Simulation summary

crystal; space group; system; method; remark; result
α-cristobalite SiO2(101) with 4.9 single silanols per nm²; -; "band of the bend of OH bonded to Hf (mixed with the Hf-O stretch of OH bonded to Hf; torsion of OH bonded to Si; one mode per cell) at the reacting site after the step Hf-O-H* + InMe3 → Hf-O-InMe2* + CH4 (earlier: HfCl4 binds at O-H and loses Cl as HCl, then H2O replaces the grafted group's Cl with OH, releasing HCl (three times)), 1.6 nm² cell"; PBEsol; "not checked against measurements; noisy force constants; the product may have lower forms"; infrared intensity I⊥ (per cell, field perpendicular to the surface plane) 12 km/mol
uncoated rutile-phase TiO₂(110); -; ordered monolayer of the thiol C11H25NS (R-SH → RS* + H*, R = 11-aminoundecyl, H* on a surface anion), 2-molecule cell, 5.23 molecules/nm²; optB88-vdW on rev-vdW-DF2 geometries; "this kind of calculation missed its lab check; sensitive to the slab's thickness; such changes were mostly too negative; not every molecule is bonded to the surface; protons moved, so the layer isn't quite the equation's product"; coating-induced work function change Δφ from the vacuum level shift under flat-band conditions -0.37 eV
bare wurtzite ZnO(10-10); -; ordered monolayer of the phosphonic acid C10H6F17O3P (R-PO(OH)2 → RPO3H* + H*, R = 1H,1H,2H,2H-perfluorodecyl, H* on a surface anion), 2.39 molecules per nm², 2 per cell; r2SCAN+rVV10 on rev-vdW-DF2 geometries; "this kind of calculation missed its lab check; such changes were mostly too negative"; coating-induced work function change Δφ from the vacuum level shift under flat-band conditions 0.28 eV
monoclinic gallium(III) oxide; -; Li_Ga-v_O pair, charge -1, spin 1/2, on the O site with 3 Ga at a mean 1.91 Å and the Ga site with 6 O at a mean 2.00 Å, about C1 symmetry, nucleus: Li with 5 O at 1.93 to 2.25 Å, part of the defect, 3.45 Å from the atom with the most spin; HSE06; this charge is never the stable one; "smallest-magnitude principal component of the ⁷Li HFC tensor -0.60 MHz; A(⁷Li) principal value (middle in magnitude) -0.69 MHz; ⁷Li principal hyperfine coupling constant of largest magnitude 2.67 MHz"
ordered Ga₀.₇₅Al₀.₂₅P; P4̄3m; Ir_Al, ordered alloy, at the chemical-potential limit that minimizes the defect formation energy, μ_Ir = -1.21 eV and μ_Al = -0.86 eV referenced to the elements; r2SCAN with HSE06 band edges; not checked against measurements; "formation energy in the +2 charge state with the Fermi level at the valence band maximum 1.53 eV; formation energy in the -1 charge state with the Fermi level at the valence band maximum 4.05 eV; formation energy in the -2 charge state with the Fermi level at the valence band maximum 6.13 eV; formation energy in the -3 charge state with the Fermi level at the valence band maximum 8.52 eV; defect formation energy at mid-gap 2.90 eV"
anti-aligned bilayer CaI₂ under interlayer sliding (initial stacking AbC AcB, final stacking AbC BaC); -; stacking listed bottom to top, anions in uppercase; LDA; the same calculation in r2SCAN+rVV10 missed its lab check; width of a shear domain wall in the Frenkel–Kontorova model 2.80 nm
amorphous indium gallium zinc oxide with an atomic ratio of In:Ga:Zn = 1:4:1; -; "O atom (bonded to 2 In and 2 Ga; to 1 In and 2 Ga without the defect; 3.45 Å from the defect) at an O vacancy (charge +2; the missing O was bonded to 1 In and 2 Ga; nearest metals Ga at 2.6 Å, In at 2.6 Å, Ga at 2.8 Å, Ga at 3.0 Å and Ga at 3.2 Å)"; LAK on r2SCAN geometries; "such values missed their lab check; a learned potential made the glass"; ¹⁷O quadrupole coupling C_Q (eQV_zz/h) -2.25 MHz
zirconium orthosilicate (ZrSiO₄); I4₁/amd; K_Si; DD-RSH-CAM; "the carriers may be the host's own; a charge may not be stable"; "(3+/2+) defect level above the top of the valence band 1.35 eV; (3+/2+) defect level below the bottom of the conduction band 6.65 eV"